Within HSEsol, Pt₃Al (Pm-3m) is found to have a calculated band-gap energy of 0.00 eV.

KLaCl₄ (P4/mmm) was studied in LAK, where its calculated band-gap energy equals 4.20 eV.

Within DFT (LDA), Ba₂Cu₂BiAs (P-6m2) (under 1 GPa pressure) is found to have a calculated band-gap energy of 0.00 eV.

Within MN12-SX, Cu₃Te₆BrCl₂ (P1) is found to have a calculated band-gap energy of 0.00 eV.

Within DFT-PBEsol, NbCo₆Ti₅ (Cmmm) (under 8 GPa pressure) is found to have a calculated band-gap energy of 0.00 eV.

Bi₂SbTe₃ (P-3m1) was studied in HSE06+D3(BJ), where its calculated band-gap energy equals 0.00 eV.

SrCoPdO₆ (P-31m) (under uniaxial strain of +2% in the [0001] direction) was studied in WC, where its calculated band-gap energy equals 0.00 eV.

Within hybrid DFT (HSE06), SrLaPd₂As₂ (Imm2) is found to have a calculated band-gap energy of 0.00 eV.

Within DFT (LDA), Sb₂Sc₂Se₃Te₃ (R3m) ((0001) plane strained biaxially by -1.5%, remaining dimensions unchanged) is found to have a calculated band-gap energy of 0.15 eV.

LiSmSe₂ (R-3m) was studied in r2SCAN+SOC, where its calculated band-gap energy equals 0.00 eV.

Within B1WC, Si2H7NS (Cc) is found to have a calculated band-gap energy of 4.00 eV.

Within HSE03, Nb₄W₅ (I4/mmm) (under uniaxial strain of +1.2% in the [110] direction) is found to have a calculated band-gap energy of 0.00 eV.